Simulation summary

According to DFT-r2SCAN, tetragonal Ti3NbC4 in I4/mmm has a r2SCAN electron-phonon resistivity at 300 K in the lowest-resistivity direction of 15.83 μΩ cm, a ratio of the largest to the smallest principal resistivity calculated with r2SCAN of 1.04, a phonon contribution to the resistivity at 77 K (Ziman formula, r2SCAN meta-GGA) of 0.89 μΩ cm, a temperature coefficient of the phonon-limited resistivity at 300 K in r2SCAN of 0.503 % per K, a Drude relaxation time at 300 K (r2SCAN) of 11.6 fs and a ħω_p (r²SCAN) of 5.11 eV.
At the DFT-r2SCAN level, L21 AgAuZn2 shows a r2SCAN electron-phonon resistivity at 300 K in the lowest-resistivity direction of 6.55 μΩ cm, a ratio of the largest to the smallest principal resistivity calculated with r2SCAN of 1.00, a phonon contribution to the resistivity at 77 K (Ziman formula, r2SCAN meta-GGA) of 1.44 μΩ cm, a temperature coefficient of the phonon-limited resistivity at 300 K in r2SCAN of 0.342 % per K, a Drude relaxation time at 300 K (r2SCAN) of 8.6 fs and a ħω_p (r²SCAN) of 9.30 eV.
According to DFT-r2SCAN, orthorhombic TbB2C in Pbam has a r2SCAN electron-phonon resistivity at 300 K in the lowest-resistivity direction of 24.16 μΩ cm, a ratio of the largest to the smallest principal resistivity calculated with r2SCAN of 1.82, a phonon contribution to the resistivity at 77 K (Ziman formula, r2SCAN meta-GGA) of 2.65 μΩ cm, a phonon-limited TCR at 300 K of 0.487 % per K, a Drude relaxation time at 300 K (r2SCAN) of 11.0 fs and a ħω_p (r²SCAN) of 3.65 eV.
According to DFT-r2SCAN, ScZr2B4C in R-3m has a r2SCAN electron-phonon resistivity at 300 K in the lowest-resistivity direction of 14.63 μΩ cm.
According to DFT-r2SCAN, tetragonal HoNiZnSi2 in I-4m2 has a r2SCAN electron-phonon resistivity at 300 K in the lowest-resistivity direction of 11.09 μΩ cm, a ratio of the largest to the smallest principal resistivity calculated with r2SCAN of 1.25, a phonon contribution to the resistivity at 77 K (Ziman formula, r2SCAN meta-GGA) of 1.70 μΩ cm, a temperature coefficient of the phonon-limited resistivity at 300 K in r2SCAN of 0.380 % per K, a Drude relaxation time at 300 K (r2SCAN) of 22.1 fs and a ħω_p (r²SCAN) of 4.32 eV.
According to DFT-r2SCAN, cubic MgSn3Sb4 in Pm-3m has a r2SCAN electron-phonon resistivity at 300 K in the lowest-resistivity direction of 49.78 μΩ cm, a ratio of the largest to the smallest principal resistivity calculated with r2SCAN of 1.00, a phonon contribution to the resistivity at 77 K (Ziman formula, r2SCAN meta-GGA) of 11.11 μΩ cm, a temperature coefficient of the phonon-limited resistivity at 300 K in r2SCAN of 0.341 % per K, a Drude relaxation time at 300 K (r2SCAN) of 3.2 fs and a ħω_p (r²SCAN) of 5.58 eV.
According to DFT-r2SCAN, tetragonal LuHfN2 in P4/mmm has a r2SCAN electron-phonon resistivity at 300 K in the lowest-resistivity direction of 12.28 μΩ cm, a ratio of the largest to the smallest principal resistivity calculated with r2SCAN of 1.14, a phonon contribution to the resistivity at 77 K (Ziman formula, r2SCAN meta-GGA) of 1.48 μΩ cm, a temperature coefficient of the phonon-limited resistivity at 300 K in r2SCAN of 0.431 % per K, a Drude relaxation time at 300 K (r2SCAN) of 8.0 fs and a ħω_p (r²SCAN) of 6.77 eV.
According to DFT-r2SCAN, rhombohedral Ti6HgB8C in R3m has a r2SCAN electron-phonon resistivity at 300 K in the lowest-resistivity direction of 8.68 μΩ cm, a ratio of the largest to the smallest principal resistivity calculated with r2SCAN of 6.44, a phonon contribution to the resistivity at 77 K (Ziman formula, r2SCAN meta-GGA) of 1.25 μΩ cm, a temperature coefficient of the phonon-limited resistivity at 300 K in r2SCAN of 0.432 % per K, a Drude relaxation time at 300 K (r2SCAN) of 39.9 fs and a ħω_p (r²SCAN) of 3.19 eV.
According to DFT-r2SCAN, tetragonal SrCo2Al9 in I41/amd has a r2SCAN electron-phonon resistivity at 300 K in the lowest-resistivity direction of 38.74 μΩ cm.
At the DFT-r2SCAN level, rhombohedral LiPd2Cu2 in R-3m shows a r2SCAN electron-phonon resistivity at 300 K in the lowest-resistivity direction of 4.05 μΩ cm.
At the DFT-r2SCAN level, tetragonal TiV5B8 in P-4m2 shows a r2SCAN electron-phonon resistivity at 300 K in the lowest-resistivity direction of 13.39 μΩ cm, a ratio of the largest to the smallest principal resistivity calculated with r2SCAN of 1.21, a phonon contribution to the resistivity at 77 K (Ziman formula, r2SCAN meta-GGA) of 0.52 μΩ cm, a phonon-limited TCR at 300 K of 0.504 % per K, a Drude relaxation time at 300 K (r2SCAN) of 26.5 fs and a ħω_p (r²SCAN) of 3.49 eV.
At the DFT-r2SCAN level, ScZr2N3 in P63mc shows a r2SCAN electron-phonon resistivity at 300 K in the lowest-resistivity direction of 23.80 μΩ cm, a ratio of the largest to the smallest principal resistivity calculated with r2SCAN of 1.49, a phonon contribution to the resistivity at 77 K (Ziman formula, r2SCAN meta-GGA) of 1.66 μΩ cm, a temperature coefficient of the phonon-limited resistivity at 300 K in r2SCAN of 0.486 % per K, a Drude relaxation time at 300 K (r2SCAN) of 23.3 fs and a ħω_p (r²SCAN) of 2.63 eV.
At the DFT-r2SCAN level, AgZn7Al4 in P-3m1 shows a r2SCAN electron-phonon resistivity at 300 K in the lowest-resistivity direction of 6.78 μΩ cm.
At the DFT-r2SCAN level, monoclinic Ti6CN5 in C2/m shows a r2SCAN electron-phonon resistivity at 300 K in the lowest-resistivity direction of 16.94 μΩ cm.
At the DFT-r2SCAN level, monoclinic Ta2Se in C2/m shows a r2SCAN electron-phonon resistivity at 300 K in the lowest-resistivity direction of 65.86 μΩ cm, a ratio of the largest to the smallest principal resistivity calculated with r2SCAN of 1.83, a phonon contribution to the resistivity at 77 K (Ziman formula, r2SCAN meta-GGA) of 15.33 μΩ cm, a temperature coefficient of the phonon-limited resistivity at 300 K in r2SCAN of 0.355 % per K, a Drude relaxation time at 300 K (r2SCAN) of 7.2 fs and a ħω_p (r²SCAN) of 2.77 eV.
According to DFT-r2SCAN, NiAs-type PtSn in P63/mmc has a r2SCAN electron-phonon resistivity at 300 K in the lowest-resistivity direction of 6.17 μΩ cm, a ratio of the largest to the smallest principal resistivity calculated with r2SCAN of 2.28, a phonon contribution to the resistivity at 77 K (Ziman formula, r2SCAN meta-GGA) of 1.56 μΩ cm, a temperature coefficient of the phonon-limited resistivity at 300 K in r2SCAN of 0.345 % per K, a Drude relaxation time at 300 K (r2SCAN) of 11.7 fs and a ħω_p (r²SCAN) of 7.44 eV.